First-principles data

Ba7H12 (P-6) by r2SCAN meta-GGA => calculated density 4.29 g/cc, decomposition energy (negative if stable) 59 meV atom⁻¹, atomization energy per atom 2.77 eV per atom
Al4GeC2 (P2_1) by r2SCAN meta-GGA => computed minimum direct band gap 0.99 eV
Sc2Te3 (R-3c), no spin by r2SCAN+rVV10 => formation enthalpy -1.41 eV per atom
In2W2O5 (C2/m) by r2SCAN meta-GGA => formation enthalpy -1.65 eV per atom